DFT results

compound & case & functional & calculated electronic band gap [eV] \\
\hline
WMoS4 & sheet, under an in-plane biaxial strain of +0.5% & LDA & 1.82 \\